MgMoO6Te in No. 18 by r²SCAN+rVV10 → number of electrons in occupied 2p states per O atom 4.9, DOS-weighted average of E − E_VBM over occupied O 2p states -2.57 eV
AcNa3Pm2Se6 in No. 12 by r²SCAN+rVV10 → out-of-plane hole effective mass (⊥ ab) 0.61 m0, a-axis hole effective mass 2.2 m0, hole effective mass along the b axis 2.3 m0
AsCl2Na5S4 in No. 38 by HSE06 → calculated energy gap 3.22 eV
ZrTaRu2 in Fm-3m by r2SCAN → reflectance at 450 nm 53 %, reflectance at 550 nm 51 %, reflectance at 633 nm 47 %, reflectance at 650 nm 46 %
BaZr5N7 in Cmcm by HSE06 → calculated energy gap 0.00 eV
F6MgPd in No. 148 by r2SCAN → r2SCAN Eg w/o SOC 2.45 eV
B4Ti3Zn in No. 47 by r2SCAN → real part of the dielectric function at 633 nm 1.4, imaginary part of the dielectric function at 633 nm 23
Se6Sn3Y in No. 11 by r²SCAN+rVV10 → cell volume per atom 26.0 Å3/atom
MgZrAs in P4/nmm by r2SCAN → ρλ product along the least favorable axis 21.0 ×10⁻¹⁶ Ω m²
AmBaCuSe3 in No. 63 by r²SCAN+rVV10 → μ_0M_s 0.44 T, spin polarization ratio at the Fermi level 100 %
LiPaPb2S5 in No. 36 by r²SCAN+rVV10 → average Bader charge of Li 0.88 e, average Bader charge of Pb 1.10 e, average Bader charge of Pa 2.32 e, average Bader charge of S -1.08 e
Bi5Hg2In in No. 8 by r²SCAN+rVV10 → density of states at the Fermi level with spin-orbit coupling 0.42 per eV per atom